{"formula": "α-TeO2", "sg": "P41212", "case": "vanadium (V, which isn't a vacancy) on Te's site", "xc": "HSE", "shortest V–O bond length, q = -3 [Å]": 1.89, "off-centre displacement of the V atom at charge -3 [Å]": 0.08}
{"formula": "t-HfO₂", "case": "substitutional vanadium on the Hf site", "xc": "DD-RSH-CAM", "remark": "this charge state isn't settled", "shortest V–O bond length, q = -2 [Å]": 2.13, "off-centre displacement of the V atom at charge -2 [Å]": 0.29, "shortest V–O bond length, q = -3 [Å]": 2.05, "off-centre displacement of the V atom at charge -3 [Å]": 0.25, "shortest V–O bond length, q = -4 [Å]": 2.05, "off-centre displacement of the V atom at charge -4 [Å]": 0.79}